compound & symmetry & method & result \\
\hline
Bi$_{2}$S$_{2}$Te & I4$_{1}$md & r2SCAN+D3(BJ) & formation energy per atom -0.2 eV/atom \\
GeBiSbSe$_{4}$ & I$\bar{4}$m2 & DFT-r2SCAN & atomic volume 27 Å^3/atom \\